Calculations on the ligand transfer F* + SiCl4 → Cl* + SiFCl3, which hands Cl to a top Si atom (originally bonded to 3 O and 1 F) on α-cristobalite SiO2(101) with 4.9 F per nm² (1.63 nm² cell) with ωB97M-V//r2SCAN+rVV10 with a CCSD(T) cluster correction (remark: not checked against measurements) yield a reactant adsorption energy before reaction (negative means binding) of -0.37 eV, a ΔE_r from isolated reactants to desorbed products of 0.00 eV, a ΔE from separated reactants to adsorbed products, prior to desorption of -0.39 eV and a product desorption energy of 0.39 eV.
With RPBE//r2SCAN+rVV10, we obtain for the reaction SiCl4(g) → SiCl3* + Cl* (dissociative adsorption) at the two atoms of one dimer (bare Si and bare Si) on otherwise hydrogen-terminated Si(001) 2x1 surface (lateral cell area of 2.36 nm²) (remark: not checked against measurements) a reactant adsorption energy (negative if bound) of 0.20 eV and a ΔE_rxn from the separated reactants to the product of -1.54 eV.